At the DD-RSH-CAM level, Co on Al's site in YAl3N4 (Cm) (an ordered alloy, on the 2a site with 4 N neighbours at a mean 1.96 Å) (remark: a further charge may be stable; this method missed its lab check) shows a highest stable charge of 2 e and a lowest stable charge of -1 e.
At the DD-RSH-CAM level, Pt at an interstitial site in t-ZrO2 (remark: a further charge may be stable; a lower state may be missing; this method missed its lab check) shows a highest stable charge of 5 e and a lowest stable charge of 0.00 e.
According to HSE, Sb on Al's site in Al7BN8 (Cm) (an ordered alloy, on the 4b site with 4 N neighbours at a mean 1.90 Å) has a highest stable charge of 2 e.
At the r2SCAN+rVV10 with HSE06 band edges level, Cu on Cd's site in wurtzite CdS (P63mc) (remark: a further charge may be stable; this method missed its lab check) shows a highest stable charge of 0.00 e and a lowest stable charge of -1 e.
According to DD-RSH-CAM, interstitial Zn in wurtzite AlN (P63mc) (remark: a lower state may be missing; this method missed its lab check) has a highest stable charge of 2 e and a lowest stable charge of -1 e.
At the HSE level, Mo replacing Al in cubic ordered In0.75Al0.25As (P-43m, No. 215) (an ordered alloy) shows a highest stable charge of 1 e and a lowest stable charge of 0.00 e.
According to HSE, Si at an interstitial site in wurtzite BeO (remark: a lower state may be missing; this method missed its lab check) has a highest stable charge of 4 e and a lowest stable charge of -4 e.
At the HSE level, Au replacing Zr in triclinic ordered Hf0.5Zr0.5O2 (P-1, No. 2) (an ordered alloy) shows a highest stable charge of 1 e and a lowest stable charge of -3 e.
According to HSE, H replacing O in tetragonal BaTiO3 (on the 1b site with 2 Ti neighbours at a mean 2.05 Å) (remark: the perfect host is probably unstable at 0 K; a further charge may be stable; this method missed its lab check) has a highest stable charge of 1 e and a lowest stable charge of 0.00 e.
At the HSE level, Se replacing Ge in tetragonal ordered Ge0.25Si0.75 (P-4m2, No. 115) (an ordered alloy) (remark: a further charge may be stable; this method missed its lab check) shows a highest stable charge of 2 e and a lowest stable charge of 0.00 e.
According to HSE, Zn at an interstitial site in rhombohedral Pb2ZrTiO6 (R3m, No. 160) (remark: a lower state may be missing; a further charge may be stable; this method missed its lab check) has a highest stable charge of 2 e and a lowest stable charge of 0.00 e.
According to r2SCAN with HSE06 band edges, Ga replacing Ge in alpha-quartz GeO2 (remark: this method missed its lab check) has a highest stable charge of 3 e and a lowest stable charge of -1 e.